Computed values

crystal & symmetry & system & functional & remark & result \\
\hline
MgNb2O6 & P21/c & - & HLE17 & doubtful & conduction-band effective mass 2.20 mₑ \\
W₃Si₄ & I4/mmm & +3.38% shear strain between [110] and [001] & rSCAN & - & calculated band gap 0.00 eV \\
LaTi₃ & Cmmm & - & PBEsol+DMFT & - & max. long-lived d moment (PM state) 0.276 μB; largest instantaneous d-shell magnetic moment 1.685 μB; quasiparticle mass enhancement 1.254 \\
MoPt2-type VPt2 & Immm & -0.75% biaxial strain in the (010) plane & DFT (PBEsol) & - & lowest zone-center optical phonon frequency (negative if imaginary) 110.8 cm-1 \\